Computed values

Formula; System; Functional; Remark; Initial-state energy relative to an isolated neutral dangling bond, gas-phase H2 and a hole at the valence-band maximum of Si0.5Ge0.5 [eV]; ΔE of the transition state vs. lone neutral DB, free H2 and one hole at E_VBM(Si0.5Ge0.5) [eV]; Final-state energy relative to the isolated neutral dangling bond, gas-phase H2 and a hole at the Si0.5Ge0.5 VBM [eV]
Ge dangling bond bonded to two Si atoms and one Ge atom near the interface between SiO2 and fully relaxed Si0.5Ge0.5(001); 1.4 Å into the Si0.5Ge0.5 from interface 1, total charge +1, reaction: Ge-H + H in a bond of the channel → bare Ge + H2; HISS; "one path at one site in one model; the same calculation in HSE06 missed its lab check"; 0.01; 0.94; 0.00